Simulation summary

CuGaBr4 [I-4], neutral Ga vacancy, 30-atom cell, from the pure elements by DFT-PBEsol -> E_form 4.3 eV
hexagonal AgZn5 [P-62m], neutral Zn-on-Ag antisite defect, Zn-rich limit, 36-atom supercell by PET-OMat-S (machine-learned potential) -> E_form 0.0 eV
Sc5Sb4Se [Immm], neutral Se-on-Sb antisite (site 1 of 2), 30-atom cell, from the pure elements by DFT-PBEsol -> E_form -1.3 eV
tetragonal HfIrGa5 [P4/mmm], neutral Ga-on-Ir antisite defect, pure-element reservoirs, 28-atom supercell by DFT-r2SCAN -> E_form 3.0 eV
trigonal BaSbAsO6 [P312], neutral As self-interstitial, pure-element reservoirs, 27-atom supercell by SevenNet-l3i5+D3(BJ) (machine-learned potential) -> E_form 2.3 eV
monoclinic AgCuSnTe3 [P21/m], neutral Te-on-Ag antisite defect, pure-element reservoirs, 24-atom supercell by DFT-r2SCAN (remark: doubtful: the cells may differ in a second way, such as a distortion that only some of them made, so their differences needn't come from the stated change) -> E_form 0.5 eV
monoclinic In5GaP6 [C2], neutral missing P atom (site 1 of 3), pure-element reservoirs, 36-atom supercell by DFT-HSE06 (remark: doubtful: it includes the strain energy of another functional's geometry) -> E_form 3.0 eV
tetragonal Ag2AuSn [P4/mmm], neutral missing Au atom, pure-element reservoirs, 32-atom supercell by PET-OMat-S (machine-learned potential) -> E_form 0.4 eV